First-principles data

- orthorhombic ordered Ti2Al0.5Ga0.5 [Cmmm]: PBEsol 589 nm reflectivity 58.24 %, real part of the complex refractive index at 589 nm 3.292, Im(ñ) at 589 nm 3.621, real part of the complex refractive index at 193 nm 1.577, Im(ñ) at 193 nm 2.518
- orthorhombic Mo2C [Pbcn], (100) in-plane biaxial strain of +1.5%: r2SCAN longest center-to-vertex distance in the C coordination polyhedron 2.145 angstrom, relative change in the (100) interplanar spacing -1.362 %